First-principles data

YAl3N4 (Cm), silver replacing aluminum, ordered-alloy cell, site 2a, N coordination number 4, mean interatomic distance to these N atoms 1.96 Å by r2SCAN with HSE06 band edges (remark: less sure for a partly filled d or f shell; an unsure finite-size correction; the host's gap may be too narrow) -> charge-state transition level (+3/0) referenced to the VBM 0.63 eV, charge-state transition level (+3/0) under the CBM 3.08 eV
MgZnO2 (Pmc21), interstitial Ta, an ordered alloy by HSE06 (remark: a lower state may be missing; spin-orbit coupling matters here, and is left out; less sure for a partly filled d or f shell; the host's gap may be too narrow; this method missed its lab check) -> charge-state transition level (+3/+1) referenced to the VBM 3.32 eV, charge-state transition level (+3/+1) under the CBM 0.54 eV
beta-Si3N4, aluminum replacing silicon adjacent to aluminum replacing silicon, ground-state structure at each charge state q by r2SCAN (remark: one charge would lose its carrier to a band; not checked against measurements) -> charge-state transition level (0/-1) referenced to the VBM -0.33 eV, pressure coefficient of ε(0/-1) − E_V 15 meV/GPa, pressure derivative of the (0/-1) level depth below the conduction-band minimum 0 meV/GPa
polar orthorhombic HfO2 (Pca2_1), rhenium replacing hafnium by HSE06 (remark: spin-orbit coupling matters here, and is left out; less sure for a partly filled d or f shell; an unsure finite-size correction; the host's gap may be too narrow) -> charge-state transition level (-3/-5) referenced to the VBM 5.21 eV, charge-state transition level (-3/-5) under the CBM 0.88 eV
α-Al2O3 (R-3c), hydrogen interstitial defect adjacent to zirconium replacing aluminum, ground-state structure at each charge state q by r2SCAN (remark: the pair may not be bound; not checked against measurements) -> charge-state transition level (+2/0) referenced to the VBM 3.36 eV, pressure coefficient of ε(+2/0) − E_V -11 meV/GPa, pressure derivative of the (+2/0) level depth below the conduction-band minimum 61 meV/GPa
lead atom replacing selenium in a free-standing 2H-MoSe2 monolayer by r2SCAN+rVV10 + spin-orbit coupling (remark: such values missed their lab check) -> charge-state transition level (-1/-2) referenced to the VBM 1.96 eV, charge-state transition level (-1/-2) under the CBM -0.50 eV, Fermi-level position of the -1/-2 charge-state transition, with the vacuum level as zero -3.52 eV
InAl7N8 (Cm), calcium replacing aluminum, ordered-alloy cell, site 2a, N coordination number 4, mean interatomic distance to these N atoms 1.91 Å by DD-RSH-CAM (remark: this method missed its lab check) -> charge-state transition level (+1/0) referenced to the VBM 0.82 eV, charge-state transition level (+1/0) under the CBM 4.39 eV
monoclinic ZrO2 (P21/c), Ta on Zr's site next to a vacancy of O, in its lowest form at each charge by HSE06 (remark: not checked against measurements) -> charge-state transition level (0/-1) referenced to the VBM 4.91 eV, pressure coefficient of ε(0/-1) − E_V 1 meV/GPa, pressure derivative of the (0/-1) level depth below the conduction-band minimum -4 meV/GPa